First-principles data

Crystal	Space group	Method	Remark	Bulk over shear modulus	Longitudinal sound speed [km/s]	Transverse sound speed [km/s]	Mean sound speed [km/s]	Debye temperature [K]	Minimum lattice thermal conductivity [W/(m K)]
Ba4NiSbO8	Cmmm	r²SCAN+U	-	2.72	4.82	2.39	2.69	320	0.86
monoclinic WRh4Ir2Pt2	C2/m	r2SCAN meta-GGA	metallic, and in good metals electrons carry most of the heat	1.89	5.38	3.00	3.34	408	1.1
monoclinic PtCu2Au8	C2/m	r2SCAN meta-GGA	metallic, and in good metals electrons carry most of the heat	6.39	3.36	1.21	1.37	161	0.50
Sc4CoZn	F-43m	r2SCAN meta-GGA	metallic, and in good metals electrons carry most of the heat	2.75	5.06	2.50	2.81	311	0.78
monoclinic C2H6MgO6	P2_1/c	r²SCAN+rVV10	-	2.05	5.18	2.82	3.14	447	1.4
orthorhombic Ba3Sc(CO3)F7	Cmcm	r2SCAN meta-GGA	-	2.83	4.47	2.19	2.46	295	0.80
Co2Ta9S6	P-62m	r2SCAN meta-GGA	metallic, and in good metals electrons carry most of the heat	2.17	4.57	2.44	2.73	311	0.77
orthorhombic SnBrCl	Pnma	r²SCAN+rVV10	-	1.59	2.67	1.56	1.73	169	0.35